First-principles data

Formula & System & Method & Remark & Result \\
\hline
clean Si(111)-2×2 with adatoms & band of the umbrella of SiH3 bonded to Si (one mode per cell) at the reacting site after the step SiH4(g) → SiH3* + H* (at an adatom and the nearest rest atom (bare Si and bare Si)), 1.5 nm² cell & r²SCAN+rVV10 & not checked against measurements; the product may have lower forms & infrared intensity (per cell, field normal to the surface) 85 km/mol \\
the aqueous cleavage of the Ge-Ge bond of Ge(GeH3)(OH)F-GeH3 (a cluster model of germanium) by water & 3 further explicit waters, in pure water, associative path & ωB97M-V/C-PCM//B3LYP-D4 & this method missed its lab check & Gibbs energy of the reactant complex relative to the separated reactants (25 °C) 19.2 kJ/mol; Gibbs energy of the first intermediate relative to the separated reactants (adduct, 25 °C) 75.8 kJ/mol; Gibbs energy of the second transition state relative to the separated reactants (Ge-Ge breaks, 25 °C) 144.3 kJ/mol; Gibbs energy of the second intermediate relative to the separated reactants (with the bond broken and a new group on the center, 25 °C) 144.5 kJ/mol; Gibbs energy of the product complex relative to the separated reactants (25 °C) 7.7 kJ/mol \\
gaseous NbF2Cl3 & name: trichlorodifluoroniobium & binary-encounter-Bethe (BEB) theory on G0W0 levels//ωB97X-D3(BJ) & not checked against measurements & peak total electron-impact ionization cross section 15.8 Å²; electron energy at the peak of the ionization cross section 82 eV \\
α-quartz silica & zirconium-copper pair ($\mathrm{Zr_{Si}}$–$\mathrm{Cu_{i}}$), charge +2, spin 1/2, about C1 symmetry, nucleus: O with 1 Si at 1.66 Å, 1 Cu at 1.88 Å and 1 Zr at 2.06 Å, 1.88 Å from the atom with the most spin & PBEsol on HSE06 geometries & - & isotropic ¹⁷O hyperfine coupling a -24.5 MHz; axial ¹⁷O hyperfine coupling b (A∥ = a + 2b) -16.8 MHz; quadrupole coupling eQVzz/h of ¹⁷O 4.52 MHz; net spin on the atom (in its Voronoi cell) 0.098 electrons \\